At the r2SCAN+rVV10 level, the reaction Zn-O + H2 → Zn-H + H-O of one molecule with one Zn-O bond in ZnSnO₃ (amorphous) (at one 2 Å bond picked for a low transition state, with the attacked Zn bonded to 4 O, and the leaving O to 1 Zn and 2 Sn at angles of 102° and 117° to the bond, with the molecule beside it, before it reacts) (remark: a learned potential made the glass; other bonds change too) shows a Bader charge on the attacked Zn atom of 1.30 e, a q_Bader(leaving O) of -1.32 e, a q_Bader(attacking H of the molecule) of 0.13 e and a net atomic charge of the transferred H from Bader analysis of -0.10 e.
At the r2SCAN+rVV10 level, the reaction Zn-O + H2 → Zn-H + H-O of one molecule with one Zn-O bond in InGaZnO₄ (amorphous) (at one 2.06 Å bond picked as typical, with the attacked Zn bonded to 5 O, and the leaving O to 2 Zn and 2 In at angles of 84°, 115° and 138° to the bond, before the molecule comes) (remark: a learned potential made the glass) shows a Bader charge on the attacked Zn atom of 1.30 e and a q_Bader(leaving O) of -1.28 e.